Simulation summary

| Compound | Case | Theory | Remark | Molecular ΔE_ads (negative for binding) [eV] |
|---|---|---|---|---|
| model SiOCH: methylated a-SiO₂, 2.8 Si-CH₃ nm⁻², 1.4 OH nm⁻² | C6H6 adsorbed, in-plane cell area 1.45 nm² | rev-vdW-DF2//r2SCAN+rVV10 | not checked against measurements; one patch of a glass that a learned potential made; the slab may have a lower form | -0.53 |